First-principles data

Compound  Case  experiment  Theory  Result
hexagonal lanthanum oxide  uniaxially strained by -2.4% along [0001]  -  PET-MAD-S 1.6 (machine-learned potential)  lattice thermal conductivity at 300 K, averaged over x, y and z 3.996 W/m·K; in-plane (⊥ c) lattice thermal conductivity at 300 K 4.064 W/m·K; lattice contribution to the c-axis thermal conductivity at 300 K 3.859 W/m·K; directionally averaged lattice thermal conductivity at 300 K without isotope scattering 3.997 W/m·K
fluorite-type strontium chloride  under biaxial strain of +1% in the (110) plane  unstrained SrCl2 (Fm-3m): thermal conductivity 2.11 W/(m K) (ceramic, 300 K, hot-pressed, impure, corrected for 3 vol% TiO2 opacifier)  PET-MAD-S 1.6 (machine-learned potential)  lattice thermal conductivity at 300 K, averaged over x, y and z 2.301 W/m·K; directionally averaged lattice thermal conductivity at 300 K without isotope scattering 2.313 W/m·K